Simulation summary

Ni$_4$As$_3$SeS$_4$ (#146) by r2SCAN meta-GGA => rigidity modulus 61 GPa, elastic modulus (E) 153 GPa
Sn$_2$Sr$_6$NF (#225) by r²SCAN+rVV10 => rigidity modulus 35.2 GPa, elastic modulus (E) 83 GPa
half-Heusler VRuSb (F-43m) by r2SCAN meta-GGA => rigidity modulus 54 GPa, elastic modulus (E) 147 GPa
Ni$_3$CuO$_6$ (#2) by r2SCAN meta-GGA => rigidity modulus 48 GPa, elastic modulus (E) 125 GPa
Ir$_2$Y$_2$Si (#15) by r2SCAN meta-GGA => rigidity modulus 40 GPa, elastic modulus (E) 108 GPa
ordered CdSn$_{0.5}$Si$_{0.5}$P$_2$ (#82) by r2SCAN meta-GGA => rigidity modulus 36 GPa, elastic modulus (E) 93 GPa
half-Heusler GaLiSi by r2SCAN meta-GGA => rigidity modulus 56 GPa, elastic modulus (E) 130 GPa
TaGe (P213) by r2SCAN meta-GGA => rigidity modulus 99 GPa, elastic modulus (E) 252 GPa
AlCr$_3$ (#166) by r2SCAN meta-GGA => rigidity modulus 119 GPa, elastic modulus (E) 263 GPa
GaZnMn$_2$ (#123) by r2SCAN meta-GGA => rigidity modulus 57 GPa, elastic modulus (E) 142 GPa
α-BaZn2As2 (Pnma) by r2SCAN meta-GGA => rigidity modulus 35 GPa, elastic modulus (E) 87 GPa
CaV$_2$O$_{10}$P$_2$ (#43) by r²SCAN+U => rigidity modulus 74 GPa, elastic modulus (E) 185 GPa
β-Cu$_3$Ti by r2SCAN meta-GGA => rigidity modulus 58 GPa, elastic modulus (E) 155 GPa
BiO$_2$ (bismuth dioxide) (#15) by r²SCAN+rVV10 => rigidity modulus 52 GPa, elastic modulus (E) 132 GPa
Co$_3$Mn$_5$ (#123) by r2SCAN meta-GGA => rigidity modulus 89 GPa, elastic modulus (E) 222 GPa
hexagonal La2O3 (P-3m1) by r2SCAN meta-GGA => rigidity modulus 43 GPa, elastic modulus (E) 115 GPa
BaTi2O5 (Pnma) by r2SCAN meta-GGA => rigidity modulus 55 GPa, elastic modulus (E) 142 GPa
AsBa₄Br₅ (Immm) by r²SCAN+rVV10 => rigidity modulus 12 GPa, elastic modulus (E) 31 GPa
AlNi$_6$Mn (#123) by r2SCAN meta-GGA => rigidity modulus 98 GPa, elastic modulus (E) 250 GPa
InZn$_2$LiSe$_4$ (#121) by r²SCAN+rVV10 => rigidity modulus 21 GPa, elastic modulus (E) 56 GPa
Li2MnO2 (P-3m1) by r²SCAN+U => rigidity modulus 64 GPa, elastic modulus (E) 163 GPa
Mn$_2$LaSi$_2$ (#139) by r2SCAN meta-GGA => rigidity modulus 68 GPa, elastic modulus (E) 161 GPa
antipovite (Cu$_5$O$_{10}$P$_2$) by r²SCAN+U+rVV10 => rigidity modulus 48 GPa, elastic modulus (E) 123 GPa
BeCdGe$_2$N$_4$ (#82) by r2SCAN meta-GGA => rigidity modulus 99 GPa, elastic modulus (E) 251 GPa
Ni$_6$Y$_3$Ge$_2$ (#229) by r2SCAN meta-GGA => rigidity modulus 68 GPa, elastic modulus (E) 173 GPa
Ba2InOsO6 (Fm-3m) by r2SCAN meta-GGA => rigidity modulus 87 GPa, elastic modulus (E) 220 GPa
ordered W$_{0.75}$Mo$_{0.25}$S$_2$ (#187) by r²SCAN+rVV10 => rigidity modulus 42 GPa, elastic modulus (E) 103 GPa
Sn$_2$InNa (#19) by r2SCAN meta-GGA => rigidity modulus 20 GPa, elastic modulus (E) 51 GPa
LiBH$_3$ (#12) by r²SCAN+rVV10 => rigidity modulus 22 GPa, elastic modulus (E) 55 GPa
ThLuSe$_2$ (#166) by r2SCAN meta-GGA => rigidity modulus 48 GPa, elastic modulus (E) 122 GPa
V$_3$CrO$_6$ (#1) by r²SCAN+U => rigidity modulus 99 GPa, elastic modulus (E) 260 GPa
YNa$_2$KI$_6$ (#146) by r²SCAN+rVV10 => rigidity modulus 6 GPa, elastic modulus (E) 15 GPa